Calculated properties

orthorhombic MgCd3Te4 (Pmm2), Hg atom occupying a Cd lattice site (HgCd) (site 1 of 2), 1 in 12 / DD-r2SCANH / theoretical widest gap in the density of states around EF: 2.217 eV / theoretical energy gap between occupied and unoccupied states: 2.217 eV